Calculated properties

amorphous In-Ga-Zn oxide (In:Ga:Zn = 1:2:1), O atom (of a hydroxyl; neighbours Zn at 2.06 Å (which has 4 O), In at 2.20 Å (6 O), In at 2.32 Å (6 O); H at 0.983 Å; 0.98 Å from the defect) at interstitial H (charge +1; as a hydroxyl; nearest metals Zn at 2.4 Å, Ga at 2.4 Å, In at 2.6 Å, In at 2.6 Å and In at 2.7 Å)
functional: r2SCAN with a full core hole
remark: such values missed their lab check; a learned potential made the glass
E_onset(with defect) − E_onset(without defect) for the same atom's O K-edge absorption: 2.16 eV
O K-edge XAS centroid shift vs. the same atom in the defect-free structure: 0.92 eV

interfacial diffusion of Ti at the Cu(111)/Ru(0001) coincidence interface, matched at 13:12 surface cells, rotated by 16.1°, Ru strained by -2.7% and -2.7%
functional: r2SCAN
remark: this method missed its lab check; an idealized interface
diffusion barrier of the Ti_CuV_Cu pair along [-101]: 0.82 eV
diffusion barrier of the Ti_CuV_Cu pair along [1-21]: 0.82 eV

hydroxylated (-111) face of monoclinic-phase HfO2 with singly coordinated OH at 2.3 nm⁻² and bridging OH at 2.3 nm⁻², band of the O-H stretch of OH bonded to Hf (one mode per cell) at the reacting site before the step O-H* + TaCl5 → O-TaCl4* + HCl, 1.3 nm² cell
functional: rev-vdW-DF2
mean bond length ⟨r⟩ of the stretching bonds: 0.972 Å

CoSi-on-CoSi(100) thermal ALD (Co/Si-terminated starting surface, CoH(PF3)4 pulse then Si2H6 pulse), doses: 10 Pa for 2 s then 100 Pa for 10 s, with 5 s purges
functional: a mean-field microkinetic model on optB88-vdW//rev-vdW-DF2 (worse than guessing on published processes)
remark: this model missed its lab check; growth from the precursor alone may be false; no growth of CoSi, with solid SiP favoured; that may be false, as this functional puts deposition too far uphill
net Co GPC at 100 °C: 0.00 atoms/nm²
net Si GPC at 100 °C: 0.00 atoms/nm²
net Co GPC at 200 °C: 0.00 atoms/nm²
net Si GPC at 200 °C: 0.0069 atoms/nm²